First-principles data

zinc tungsten oxide (Zn2WO4) in C2/c; r2SCAN+U, of the electrons alone, at long wavelengths; refractive index anisotropy (Δn): 0.266; refractive index (RI): 2.516